rev-vdW-DF2//r2SCAN+rVV10 run on rearranged form of α-cristobalite SiO2(101) with NH2, after replacing 2.5 NH2 per nm² by Cl, reaction NH2(surface) + 1/2 Cl2(g) → Cl(surface) + 1/2 N2(g) + H2(g), 1.63 nm² cell (remark: not checked against measurements; the surface is metastable, as it has a lower form) finished: mean ΔE_rxn from zero up to this coverage = -0.29 eV
LAK on r2SCAN geometries run on amorphous InGaZnO4 (cooled at 270 K/ps), Ga atom (bonded to 5 O at 1.82 to 2.08 Å), defect-free, quenched sample 5 (remark: such values missed their lab check; a learned potential made the glass) finished: ⁷¹Ga QCC (C_Q) = -15.5 MHz
optB88-vdW//rev-vdW-DF2 run on atomic Al adsorbed on Al/Ni-terminated NiAl(110), 0.94 nm² cell (remark: not checked against measurements; at best metastable in rev-vdW-DF2) finished: average formation energy per adsorbate at a coverage of 14.9 nm⁻², relative to bulk Al = -0.23 eV
HSE06 on r2SCAN geometries run on amorphous Ga-Zn oxide (Ga:Zn = 1:2), O atom (neighbours Zn at 1.91 Å (which has 3 O), Zn at 1.93 Å (4 O), Zn at 1.98 Å (4 O), Zn at 2.02 Å (4 O); 3.24 Å from the defect) at an O vacancy (charge +1; the missing O was bonded to 4 Zn; nearest metals Zn at 1.8 Å, Zn at 2.0 Å, Zn at 2.1 Å, Ga at 2.9 Å and Zn at 3.0 Å) (remark: a learned potential made the glass; this form is never the stable one in HSE06) finished: site-projected s spin magnetisation (PAW sphere) = 0.003 electrons, p spin population ρ_p inside the atom's PAW sphere = 0.035 electrons
HSE run on monoclinic zirconium oxide (P2₁/c, No. 14), Fe on the Zr site (FeZr), in its lowest form at each charge (remark: not checked against measurements) finished: (−/2−) level relative to the valence band maximum = 3.47 eV, shift per unit pressure of the (-1/-2) defect level measured from the valence band edge, E_T − E_V = 26 meV/GPa, linear pressure coefficient of E_CBM − ε(-1/-2) = -30 meV/GPa
ωB97M-V//r2SCAN+rVV10 run on (2×1) Si(100) with H on every dimer atom, one each, etch step (*Si)2(*SiH)SiH + H2(g) → (*Si)2SiH2 + *SiH2 (H2 breaking the Si-Si dimer bond), 1.18 nm² cell (remark: not checked against measurements) finished: E_ads before reaction (negative = bound) = -0.06 eV, reaction energy relative to the separated reactants = -0.33 eV
HSE run on an O vacancy in amorphous In-Zn oxide (In:Zn = 5:1), Fermi level at the conduction band minimum, against ½O2 (remark: a learned potential made the glass; not checked against measurements; some of its traps are shallow in r2SCAN, and may ionise in a larger cell) finished: standard deviation of the defect formation energy across sites (q = 0) = 0.54 eV
r2SCAN+rVV10 run on freestanding HfO₂ membrane with (111) faces and 2 cation layers, derived from the cubic Fm-3m polymorph, bare (remark: the same calculation in HSE06 missed its lab check; the k-mesh can miss a band edge) finished: ionisation energy from the bulk band edge (mean of both faces) = 7.01 eV
GGA-PBEsol run on hydroxylated α-Al2O3(0001), with 15.3 bridging OH per nm², band of the bend of OH bonded to two Al (the 3rd highest in wavenumber of 3 such; one mode per cell) at the reacting site before the step O-H* + HfCl4 → O-HfCl3* + HCl, 1.4 nm² cell (remark: not checked against measurements; less sure, as it couples to atoms that were held) finished: IR intensity per cell with the field normal to the surface = 4.5 km/mol
r2SCAN-D4/SMD//B3LYP-D4 run on the aqueous cleavage of the Si-O bond of Si(OH)2-O in the ring Si(OH)2O(SiH2O) (a cluster model of strained SiO2) by OH⁻, 3 further explicit waters, etchant at 1 mol/L, associative path (remark: this method missed its lab check) finished: G(reactant complex) − G(separated reactants) at 25 °C = -35.5 kJ mol⁻¹, free-energy difference at 25 °C (first intermediate, an adduct, minus separated reactants) = 1.1 kJ mol⁻¹, Gibbs energy ΔG of transition state 2 (transfer of hydrogen) relative to the infinitely separated reactants at 25 °C = -0.4 kJ mol⁻¹, G_rel of intermediate 2 (adduct, 25 °C, reference: reactants at infinite separation) = -0.8 kJ mol⁻¹, ΔG(INT3, adduct) vs. separated reactants at 25 °C = -53.8 kJ mol⁻¹, ΔG‡ of TS4 (Si–O bond scission) measured from the separated reactants at 25 °C = -51.9 kJ mol⁻¹
HSE06 ΔSCF run on Si(001) with an overlayer of SiO₂, Si atom (bonded to 3 O at 1.60 to 1.61 Å and 1 Cl at 2.02 Å; bonded to the added Cl; 3.8 Å into the amorphous SiO2 from the interface) at an O dangling bond (backed by one Si) with Cl in place of the O (charge 0; 4.0 Å into the amorphous SiO2 from the interface) in a stack (remark: atoms' shifts narrowly missed their lab check; one small model of the interface; the frozen core made Si's shifts 12% too large in test molecules; includes this model's interface dipole) finished: Si 2p BE shift (zero at the mean line inside defect-free Si) = 4.04 eV
PBE0-D3(BJ)//ωB97X-D3(BJ) run on gaseous P(vinyl), name: vinylphosphorus (remark: not checked against measurements) finished: IP_vert = 9.42 eV, adiabatic ionization potential with rearrangement of the cation = 8.76 eV, adiabatic electron affinity EA_ad (anion undergoes rearrangement) = 0.82 eV, vertical electron detachment energy of the rearranged anion = 1.07 eV
r2SCAN+rVV10 run on initially bare rutile TiO₂(110) surface at HCl coverage of 7.8 nm⁻², 1.15 nm² cell (remark: a rebuilt layer, which a real surface needn't reach; sensitive to the slab's thickness) finished: average Bader charge, before surface modification, on surface O atoms that receive 1 added H = -1.04 e, mean net atomic charge (Bader) after modification, surface O with 1 added H neighbors = -1.21 e, avg. O-Ti back bond length, surface before modification, intact bonds, surface O with 1 added H = 1.817 angstrom, mean interatomic distance along intact O–Ti back bonds in the modified surface, for surface O binding 1 added H = 1.952 angstrom
ωB97M-V//PBE0-D3(BJ) run on gas-phase reaction Al(EtCp)(CH3)2 → Al(cyclo[C(CH2CH2)CHCHCHCH])(CH3) + CH4 (remark: this method missed its lab check on main-group barriers) finished: activation enthalpy of an individual reaction step at 298 K = 212.6 kJ mol⁻¹
LDA run on nonstoichiometric perovskite SrTiO₃ missing 1 Sr and 1 O per 4-formula-unit supercell, lowest arrangement found, stress-free, space group Cm, pseudocubic axes a ≤ b ≤ c (remark: not checked against measurements) finished: a = 3.771 angstrom, b = 3.876 angstrom, c = 3.904 angstrom, cell volume per formula unit = 57.06 Å^3, average bond angle at anions shared by neighboring octahedra = 160.6 deg, largest absolute difference between a cell angle and 90° = 0.3 deg
harmonic transition-state theory on optB88-vdW//rev-vdW-DF2 run on dissociation of adsorbed CH₃CHOH into adsorbed CH₃CHO and H on Co(0001) (remark: the same calculation in rev-vdW-DF2 missed its lab check on barriers) finished: log₁₀ of the forward rate constant k_f (s⁻¹) at 200 °C = 7.7, log₁₀ of the forward rate constant k_f (s⁻¹) at 300 °C = 8.7, log₁₀ of the forward rate constant k_f (s⁻¹) at 400 °C = 9.5, log10 of the reverse rate constant in s⁻¹ at 300 °C, per site at unit coverages = 2.1
harmonic transition-state theory on RPBE//rev-vdW-DF2 run on dissociation of adsorbed HCO into adsorbed CH and O on W(110) finished: log₁₀ of the forward rate constant k_f (s⁻¹) at 200 °C = 11.5, log₁₀ of the forward rate constant k_f (s⁻¹) at 300 °C = 11.8, log₁₀ of the forward rate constant k_f (s⁻¹) at 400 °C = 12.1, log10 of the reverse rate constant in s⁻¹ at 300 °C, per site at unit coverages = -5.9
r2SCAN with a full core hole run on amorphous In-Ga-Zn oxide (In:Ga:Zn = 1:2:1), O atom (neighbours Ga at 1.89 Å (which has 4 O), Zn at 1.97 Å (4 O), Zn at 2.06 Å (4 O), In at 2.15 Å (5 O)), defect-free, quenched sample 2, 1 eV broadening, energy scale calibrated to ZnO's measured peak (remark: not checked against measurements; a learned potential made the glass) finished: O K-edge absorption intensity at the top of peak 1 of 2 (as a cross section) = 1.09 Mb, oxygen K-edge photoabsorption cross section at peak 2 of 2 = 1.05 Mb
RPBE//rev-vdW-DF2 run on H₂O on the Al/Ir-terminated (110) surface of IrAl (remark: the same calculation in rev-vdW-DF2 missed its lab check on binding energies) finished: G_ads (harmonic), 10 Pa, 200 °C = 0.85 eV, G_ads (harmonic), 10 Pa, 300 °C = 1.07 eV, G_ads (harmonic), 10 Pa, 400 °C = 1.28 eV
B2GP-PLYP-D3(BJ)//ωB97X-D3(BJ) run on gaseous GeMe2F2, name: difluorodimethylgermane (remark: not checked against measurements; the ion is at best metastable) finished: anion VDE = 2.07 eV
HISS run on H interstitial near the amorphous HfO₂/amorphous In₃GaZn₂O₈ interface, 0.6 Å into the amorphous HfO2 from interface 1, bonded to 1 O at charge +1, bonded to 2 Hf + 1 Zn at charge -1 (remark: one site in one model; shallow levels aren't counted) finished: thermodynamically stable charge state for all Fermi levels in the gap of amorphous In₃GaZn₂O₈ = 1 e
harmonic transition-state theory on r2SCAN+rVV10//rev-vdW-DF2 run on cleavage of hydrogen from surface-bound NH₃, with NH₂ and H both staying adsorbed, on NbSi₂(10-12) terminated by silicon (remark: the same calculation in rev-vdW-DF2 missed its lab check on barriers) finished: log₁₀ of the forward rate constant k_f (s⁻¹) at 200 °C = 3.4, log₁₀ of the forward rate constant k_f (s⁻¹) at 300 °C = 5.0, log₁₀ of the forward rate constant k_f (s⁻¹) at 400 °C = 6.2, log10 of the reverse rate constant in s⁻¹ at 300 °C, per site at unit coverages = -3.7, log10 of the reactive sticking probability at 300 °C = -3.0
optB88-vdW//rev-vdW-DF2 run on dissociation of adsorbed Ru(C₂H₅) into adsorbed Ru(CH₃CH) and H on Ru(10-11) (remark: the same calculation in rev-vdW-DF2 missed its lab check) finished: intrinsic activation energy of the surface step, from the adsorbed reactant = 0.74 eV
ωB97M-V//ωB97X-D3(BJ) run on the gas-phase dissociative ionization e⁻ + B(GeH3)Cl2 → B(GeH3)Cl⁺ + Cl + 2 e⁻ (remark: not checked against measurements) finished: E_th (thermochemical, 0 K) = 11.85 eV
rev-vdW-DF2 run on surface-bound Mo(CH₃NCH₂) on silicon-terminated Mo₃Si(110) finished: Bader net charge Q_ads = -0.35 e, ΔΦ (after minus before adsorption) at one adsorbate per 1.35 nm² = -0.41 eV, maximum harmonic vibrational wavenumber of the adsorbate = 3052 cm⁻¹
r²SCAN run on Σ33(554)[1-10] symmetric tilt boundary in a bcc Mo bicrystal finished: largest cavity radius, center to nearest nucleus = 2.17 angstrom
HSE06 on r2SCAN geometries run on interstitial Ir in a-SiCN:H with 39 at.% H, charge -1, Fermi level at mid-gap, mean over cells' lowest sites (remark: not checked against measurements; the glass is a bond-switching model) finished: solution energy relative to a free Ir atom = -4.51 eV
harmonic transition-state theory on rev-vdW-DF2 run on CCHCH₂CCCH₂CH₂CO* + O* → CCHCHCCCH₂CH₂CO* + OH* step on the (211) surface of Ir (remark: this method missed its lab check on barriers) finished: log10 of the site-normalized forward rate constant in s⁻¹ at unit coverages, 200 °C = 0.1, log10 of the site-normalized forward rate constant in s⁻¹ at unit coverages, 300 °C = 2.3, log10 of the site-normalized forward rate constant in s⁻¹ at unit coverages, 400 °C = 3.9, log10 of the reverse rate constant in s⁻¹ at 300 °C, per site at unit coverages = -0.8
r²SCAN run on polar orthorhombic (Pca21) Hf0.5Zr0.5O2 with Ce on 6.25% of the cation sites, (001) film at +2% biaxial strain, one quasi-random Hf15Zr15Ce2O64 cell, uniform polarization reversal with the polar and spacer layers swapping roles (remark: the same calculation in r2SCAN+rVV10 missed its lab check; real films switch at far lower fields) finished: intrinsic coercive field from max. dE/dP along the path, forward switching = 21.2 MV/cm, backward-switching intrinsic E_c, from the steepest gradient of the energy–polarization path = 22.8 MV/cm
HSE06-D3(BJ)//r2SCAN+rVV10 run on amorphous WO₃ with an OH density of 4.1 nm⁻², as a model of native W oxide, reaction [C4H9S]* + MoCl5 → Cl* + [C4H9S]MoCl4 at a full inhibitor layer of butanethiol (bound by BuSH + OH* → C4H9S* + H2O; 4.1 per nm²), 1.46 nm² cell (remark: not checked against measurements; one patch of a glass that a learned potential made; other bonds change too) finished: reaction energy from the separated reactants to the separated products = 0.65 eV
optB88-vdW//rev-vdW-DF2 run on CH₂C* on the N-terminated ε-TaN(10-11) surface (remark: the same calculation in rev-vdW-DF2 missed its lab check) finished: formation energy relative to CH₄(g) and H₂(g) = 1.31 eV
HSE06 on r2SCAN geometries run on In-Ga-Zn oxide (amorphous, 1:3:2 metal atomic ratio), Ga atom (bonded to 4 O; 3.67 Å from the defect) at an O vacancy (charge +2; the missing O was bonded to 3 Ga; nearest metals Ga at 2.3 Å, Ga at 2.6 Å, Ga at 2.8 Å, Ga at 2.8 Å and Zn at 2.9 Å) (remark: such values missed their lab check; a learned potential made the glass; the sign means little, as η is near 1) finished: ⁷¹Ga QCC (C_Q) = 18.4 MHz